compound & space group & system & functional & remark & calculated band gap [eV] & lab value \\
\hline
In2Ga3P3S3 & Pmm2 & - & rSCAN & - & 1.54 & - \\
tetragonal Ti3Ru2Cu(101) slab & P4/mmm, No. 123 & 8.7-Å-thick slab & HSE06 & - & 0.00 & - \\
cubic TiV2Ru(110) slab & F-43m, No. 216 & 6.4-Å-thick slab & r²SCAN+SOC & - & 0.00 & - \\
La6PSb5 & C2/m & (010) surface, 13.5 Å film & PBEsol & - & 0.00 & - \\
rhombohedral LaY4Al2 & R-3m, No. 166 & - & HSE12s & - & 0.00 & - \\
SrAl2Te4 & - & (100)-oriented film, ca. 12 Å thick, in the ordered crystal's own setting, outermost Te sites occupied by Se & PBEsol & - & 1.95 & - \\
trigonal MnFe2Ni(11-20) slab & P3m1, No. 156 & 7.3-Å-thick slab & HSE12s & - & 0.00 & - \\
monoclinic Fe8Co2Si & C2/m, No. 12 & - & HSE06 & - & 0.00 & - \\
monoclinic AgZn4(001) slab & C2/m, No. 12 & 5.5-Å-thick slab & HSE06 & - & 0.00 & - \\
tetragonal LaYBC2(100) slab & I4mm, No. 107 & 5.6-Å-thick slab & HSE06 & - & 0.00 & - \\
trigonal SrBi2O6 & P-31m, No. 162 & - & HSE06 & - & 2.71 & optical gap = 2.0 eV (diffuse reflectance) \\
monoclinic TiMo4S8Se2 & Cm, No. 8 & nanosheet, 1-layer-thick film & r²SCAN+D3(BJ) & doubtful: the gap is so narrow that the bands may be crossed or inverted & 0.12 & - \\
monoclinic ordered Cd0.8Hg0.2O(100) slab & C2/m, No. 12 & 9.6-Å-thick slab & optPBE-vdW & - & 0.00 & - \\
orthorhombic FeCo3Pd3(010) slab & Imm2, No. 44 & 7.1-Å-thick slab & HSE06 & - & 0.00 & - \\
monoclinic InSbS3 & Cm, No. 8 & - & rVV10 & - & 0.72 & - \\
orthorhombic Hf3TiZn & Cmcm, No. 63 & - & r2SCAN & - & 0.00 & - \\
tetragonal Pt4Cu(110) slab & I4/m, No. 87 & 4.3-Å-thick slab & HSE06 & - & 0.00 & - \\
V2MnGeN & I4/mcm & - & HSE06 & doubtful & 0.00 & - \\
BaRh2GeP & - & (100) film, about 8 Å thick, with Ir for the outermost Rh & GAM & - & 0.00 & - \\
orthorhombic PdPt4Ag3 & Amm2, No. 38 & - & HSE06 & - & 0.00 & - \\
monoclinic TaNbCr3Co & P2/m, No. 10 & - & r2SCAN & - & 0.00 & - \\
monoclinic Cu2HgIn2S5(010) slab & Cm, No. 8 & 3.9-Å-thick slab & HSE06 & - & 1.85 & - \\
LaIr2SnSb & P4/nmm & (100) surface, 8.8 Å film & HSE06 & - & 0.00 & - \\
Sr4CaTe5 & I4/mmm & (110) surface, 9.8 Å film & HSE06 & - & 2.66 & - \\
hexagonal Mg2Ga(0001) slab & P6_3/mmc, No. 194 & 21.6-Å-thick slab & HSE12 & - & 0.00 & - \\
rhombohedral Mg2GeO4 (magnesium orthogermanate) & R-3, No. 148 & - & r2SCAN & - & 4.13 & Mg2GeO4 (spinel, Fd-3m): optical gap = 5.1 eV (film, spectroscopic ellipsometry) \\
Hf2Zr3N4 & P-3m1 & (10-10) surface, 11.1 Å film & HSE06 & - & 0.00 & - \\
monoclinic Sc5NO5 & C2/m, No. 12 & - & HSE06 & - & 0.00 & - \\
Cr2TeO6 & P42/mnm & (001) surface, 13.7 Å film & HSE06 & doubtful: the cell's symmetry or starting geometry may have kept it from a lower structure & 2.64 & - \\
orthorhombic Pt3Ni7(110) slab & Pmm2, No. 25 & 6.3-Å-thick slab & HISS & - & 0.00 & - \\
tetragonal Mg2ZnN2 & I4/mmm, No. 139 & - & TASK & - & 1.07 & - \\
orthorhombic Ba2Sr2PbTe5 & Amm2, No. 38 & - & HSE12s & - & 1.84 & - \\